| Formula | Symmetry | Method | max. principal optical refractive index extrapolated to zero photon energy | Effective single-oscillator energy [eV] |
|---|---|---|---|---|
| ordered Ga0.25Al0.75As | P-43m, cubic | r2SCAN with the gap of HSE06, with independent particles | 2.92 | 4.9 |